PET-OMat-S (machine-learned potential) run on Ti4CoAl3 (space group Cm, #8) finished: incompressibility = 115 GPa
DFT-r2SCAN run on Zr3Zn4Si2 (space group P-62m) finished: ρ_calc = 6.633 g/cc, nearest-neighbor distance averaged over all atoms = 2.615 Å, lattice parameter along the a axis = 6.628 Å, cell parameter along the c axis = 3.891 Å, ⟨d⟩ from the Zr site to its 15 NNs = 3.067 Å
PET-OMAD-S (machine-learned potential) run on HfSn2ZrS8 (space group C2/m) finished: GH = 27.25 GPa, Young's modulus E in the Hill approximation = 67.16 GPa, νH = 0.232, longitudinal acoustic velocity (polycrystalline average) = 4.106 km/s, aggregate shear-wave velocity VS = 2.425 km/s, Debye temperature from elastic wave velocities = 282.1 K
DFT-r2SCAN run on Pt8Cu (space group I4/mmm), on the lattice of Rh8Cu finished: incompressibility = 422 GPa
DFT-PBEsol run on Ni2MnSb (space group P4/mmm, #123) finished: total magnetic moment per atom = 0.98 μB per atom; vs lab value: Ni2MnSb (Fm-3m): saturation moment per atom = 0.825 μB
DFT (LDA) run on C22H14N2 (space group P21/c), at 1 GPa (remark: doubtful) finished: mh* (harmonic average over directions) = 2.220 mₑ
PET-MAD-S 1.6 (machine-learned potential) run on Sc6Zn5Al (space group Cmmm) finished: incompressibility = 72 GPa
DFT-r2SCAN run on Pd2CuGa (space group P4/mmm, #123), (001) in-plane biaxial strain of +0.8% finished: min. optical phonon freq. at Γ (imag. as negative) = 105.2 cm^-1